With rev-vdW-DF2, we obtain for an ordered monolayer of the phosphonic acid C10H6F17O3P (R-PO(OH)2 → RPO3H* + H*, R = 1H,1H,2H,2H-perfluorodecyl, H* on a surface anion) on clean GaN(10-10) surface (areal density 2.43 nm⁻², 2-molecule supercell) (remark: this kind of calculation missed its lab check; such tilts were far too large; protons moved, so the layer isn't quite the equation's product) an average tail tilt angle from the surface normal of 56.5 °.

Calculations on an ordered monolayer of the sulfonic acid C8H18O3S (R-SO3H → RSO3* + ½ H2, R = octyl) on bare NiAl(110) (3.46 molecules per nm², 2 per cell) with rev-vdW-DF2 (remark: this kind of calculation missed its lab check; such tilts were far too large) yield an average tail tilt angle from the surface normal of 48.5 °.

Calculations on an ordered monolayer of the phosphonic acid C11H25O4P (R-PO(OH)2 → RPO3H* + ½ H2, R = 11-hydroxyundecyl) on clean Ta(110) single-crystal surface (areal density 5.21 nm⁻², 2-molecule supercell) with rev-vdW-DF2 (remark: this kind of calculation missed its lab check; such tilts were far too large) yield an average tail tilt angle from the surface normal of 16 °.

With rev-vdW-DF2, we obtain for an ordered monolayer of the thiol C4H10S (R-SH → RS* + ½ H2, R = butyl) on clean Ru(10-10) single-crystal surface (areal density 3.49 nm⁻², 2-molecule supercell) (remark: this kind of calculation missed its lab check; such tilts were far too large) an average tail tilt angle from the surface normal of 66.5 °.

Calculations on an ordered monolayer of the alcohol C10H5F17O (R-OH → RO* + H*, R = 1H,1H,2H,2H-perfluorodecyl, H* on a surface anion) on bare tetragonal SrTiO3(001), TiO2-ended (areal density 2.2 nm⁻², 2-molecule supercell) with rev-vdW-DF2 (remark: this kind of calculation missed its lab check; such tilts were far too large) yield an average tail tilt angle from the surface normal of 53 °.

Calculations on an ordered monolayer of the phosphonic acid C6H7O3P (R-PO(OH)2 → RPO3H* + ½ H2, R = phenyl) on clean Ir(111) single-crystal surface (areal density 4.49 nm⁻², 2-molecule supercell) with rev-vdW-DF2 (remark: this kind of calculation missed its lab check; such tilts were far too large) yield an average tail tilt angle from the surface normal of 18.5 °.

With rev-vdW-DF2, we obtain for an ordered monolayer of the thiol C6H6S (R-SH → RS* + ½ H2, R = phenyl) on clean Pd(111) single-crystal surface (areal density 3.81 nm⁻², 2-molecule supercell) (remark: this kind of calculation missed its lab check; r2SCAN+rVV10's magnetism here may be an artefact; such tilts were far too large) an average tail tilt angle from the surface normal of 44 °.

With rev-vdW-DF2, we obtain for an ordered monolayer of the amine C4H11N (R-NH2 → RNH2*, R = butyl) on clean RuO2(110) surface (areal density 5.1 nm⁻², 2-molecule supercell) (remark: this kind of calculation missed its lab check; r2SCAN+rVV10's magnetism here may be an artefact; such tilts were far too large; without spin, though the layer may be magnetic) an average tail tilt angle from the surface normal of 17.5 °.